crystal & symmetry & system & theory & remark & integrated p spin density inside the atomic PAW sphere [electrons] \\
\hline
monoclinic hafnium oxide & P21/c, monoclinic & fluorine–magnesium defect pair (F_O–Mg_Hf), charge 0, spin 1/2, on the O site with 3 Hf at a mean 2.08 Å, about C1 symmetry, nucleus: O with 3 Hf at 2.03 to 2.16 Å, 2.88 Å from the atom with the most spin & HSE06 & this charge is never the stable one & 0.026 \\